r2SCAN molecular dynamics predicts that the recoil ejection of H2O from the surface of originally bare, Si–O–Si-bridged α-quartz SiO₂(0001) to which HF has been added at 7.0 per nm² (0 K, 1.44 nm² cell, kick of H₂O as one unit along the outward surface normal, not covalently bound, O 0.60 Å beneath the topmost atom) (remark: not checked against measurements) has an estimated asymptotic outward kinetic energy of H₂O for an initial recoil energy of 1.417 eV of 0.62 eV.